## CdGaCl$_{3}$ [Pnma]
r2SCAN+rVV10 results
cadmium electric field gradient (V$_{zz}$): 2.10 ×10²¹ V/m²
quadrupole asymmetry parameter for cadmium: 0.12
gallium electric field gradient (V$_{zz}$): 2.38 ×10²¹ V/m²
quadrupole asymmetry parameter for gallium: 0.87
magnitude of e²qQ/h at the Ga site: 9.85 MHz
highest Ga NQR frequency: 5.51 MHz

## Ca$_{4}$MgAg$_{5}$ [P4/mmm]
DFT-r2SCAN results
Ca 3d projected DOS at the Fermi level (states/eV per Ca atom): 0.73
Ag 4d projected DOS at the Fermi level (states/eV per Ag atom): 0.029

## LaCH [C2/m]
DFT-r2SCAN results
average La Bader charge: 1.74 e
average C Bader charge: -1.01 e
average H Bader charge: -0.74 e

## Y$_{3}$IrO$_{7}$ [Cmcm]
DFT-r2SCAN results
electron DOS effective mass: 6.7 mₑ
effective conduction band density of states (300 K): 4.3e+20 per cm³
CB1–CB2 separation within the CBM spin channel: 0.00 eV
hole mass: 3.8 mₑ
density-of-states mass m$_{d}$* for holes: 7.8 mₑ
effective density of states in the valence band at room temperature: 5.5e+20 per cm³

## Sc4CoBi [C2/c]
DFT-r2SCAN results
number of electrons in occupied 6p states per Bi atom: 4.1
DOS-weighted average of E − E$_{F}$ over occupied Bi 6p states: -3.23 eV

## FeNi$_{5}$Zn$_{2}$ [I4/mmm]
DFT-r2SCAN results
volume: 11 Å^3/atom

## Ti2Mn3Co [R-3m]
DFT-r2SCAN results
(ρλ)_max (worst transport axis): 15.1 ×10⁻¹⁶ Ω m²
spin polarization of the current: 38 %

## Ca$_{2}$FeVO$_{6}$ [P2$_{1}$/c]
r2SCAN+U shifted to the HSE06 gap results
calculated absorption onset energy minus bandgap: 0.17 eV
E$_{onset}$ (direct absorption, α = 10/μm): 2.87 eV
linear absorption coefficient (direct transitions, 589 nm): 0.00 per μm
maximum theoretical PV efficiency for a 0.5-micrometer-thick absorber (direct absorption only): 8.1 %

## double half-Heusler Ti$_{2}$FeNiSb$_{2}$ [I$\bar{4}$2d]
r2SCAN shifted to the HSE06 gap results
real part of the refractive index at 589 nm with the electric field perpendicular to c: 5.82
c-axis refractive index at 589 nm: 6.20

## Sr3Au2 [R-3]
DFT-r2SCAN results
average Sr Bader charge: 1.22 e
average Au Bader charge: -1.83 e

## K2ThI6 [P-31m, #162]
r2SCAN+rVV10 results
calculated direct gap E$_{g}$^dir: 3.61 eV
bandgap calculated with spin–orbit coupling (SOC): 3.28 eV

## CaLaIrGe$_{2}$ [C2/m]
DFT-r2SCAN results
⟨V$_{Bader}$⟩(Ca): 13.9 Å^3
⟨V$_{Bader}$⟩(La): 23.7 Å^3
⟨V$_{Bader}$⟩(Ir): 26.9 Å^3
⟨V$_{Bader}$⟩(Ge): 24.7 Å^3

## SrPd2Sn4 [Pnma]
DFT-r2SCAN results
average Sr Bader charge: 1.34 e
average Pd Bader charge: -0.85 e
average Sn Bader charge: 0.09 e

## Pd3ZnB [Cmmm, #65]
DFT-r2SCAN results
CIELAB lightness L*: 79
a* coordinate in CIELAB color space: -2
b*: 4
chroma in the CIE L*a*b* colour space: 4

## Sc$_{4}$GeS$_{2}$ [Cmcm]
DFT-r2SCAN results
modulus of rigidity: 52.2 GPa
Young's modulus: 132 GPa
ν: 0.27
density ρ: 3.87 g/cm³
hydrostatic bulk modulus: 94.6 GPa
universal anisotropy index A^U: 0.39

## SrAt$_{2}$ (strontium astatide) [P$\bar{3}$m1]
r2SCAN shifted to the HSE06 gap with spin–orbit coupling results
real part of the refractive index at 589 nm with the electric field perpendicular to c: 2.18
c-axis refractive index at 589 nm: 2.16

## TlAlTe$_{2}$ [C2/m]
r2SCAN+rVV10 results
valence-band separation E$_{v1}$ − E$_{v2}$: 0.49 eV

## Hf$_{2}$MoC$_{3}$ [P$\bar{3}$m1]
DFT-r2SCAN results
formation energy: -0.7 eV atom⁻¹

## ScSnTaO6 [P42nm], 119Sn Mössbauer spectrum
DFT-r2SCAN results
isomer shift (IS) at the Sn site relative to CaSnO$_{3}$ or SnO$_{2}$: 0.03 mm/s
Sn quadrupole splitting: 0.34 mm/s
tin electric field gradient (V$_{zz}$): -4.06 ×10²¹ V/m²
quadrupole asymmetry parameter for tin: 0.27

## Rh$_{3}$Se$_{8}$ [R$\bar{3}$]
DFT-r2SCAN results
ε$_{2}$ at 0.5 eV excluding the intraband (Drude) term: 6.9
ε$_{2}$ at 0.75 eV excluding the intraband (Drude) term: 2.9
ε$_{2}$ at 1 eV excluding the intraband (Drude) term: 4.8
ε$_{2}$ at 1.25 eV excluding the intraband (Drude) term: 7.1
ε$_{2}$ at 1.5 eV excluding the intraband (Drude) term: 12
ε$_{2}$ at 2 eV excluding the intraband (Drude) term: 17

## LaMgPd$_{4}$Sb$_{2}$ [R$\bar{3}$m]
DFT-r2SCAN results
La 5d projected DOS at the Fermi level (states/eV per La atom): 0.77
La 4f projected DOS at the Fermi level (states/eV per La atom): 0.074
Pd 4d projected DOS at the Fermi level (states/eV per Pd atom): 0.22
Sb 5s projected DOS at the Fermi level (states/eV per Sb atom): 0.029
Sb 5p projected DOS at the Fermi level (states/eV per Sb atom): 0.42

## PaNpO$_{6}$ [I4/mmm]
r2SCAN shifted to the HSE06 gap with spin–orbit coupling results
zero-frequency electronic refractive index: 2.06
optical dielectric constant: 4.23
n at 589 nm: 2.15
birefringence Δn at long wavelengths: 0.042
double refraction for 589 nm light: 0.053
E$_{onset}$ (direct absorption, α = 1/μm): 2.84 eV

## C40 niobium digermanide
DFT-r2SCAN results
⟨V$_{Bader}$⟩(Nb): 14.6 Å^3
⟨V$_{Bader}$⟩(Ge): 16.9 Å^3

## GdTmCu$_{2}$O$_{4}$ [P$\bar{3}$m1]
DFT-r2SCAN results
hole eff. mass (ab plane): 2.7 mₑ
effective mass of holes in the c direction: 14 mₑ